Within LAK, B1 strontium sulfide is found to have a reciprocal of the direction-averaged inverse hole effective mass of 0.605 mₑ.
cubic ZrCoBi (space group F4̄3m) was studied in DFT-r2SCAN, where its lowest zone-centre optic mode frequency (negative when imaginary) equals 177.2 cm⁻¹.
rhombohedral zinc silicon nitride (space group R3m) was studied in DFT (LDA), where its volume per atom equals 10.2 Å³/atom.
monoclinic Pt₂PdSi (space group P2₁/m) (in the unit cell of Pt₂GeSi) was studied in r²SCAN+rVV10, where its near-Fermi-level density of states (DOS, window half-width ≈ 0.2 eV) equals 0.439 states/eV per atom.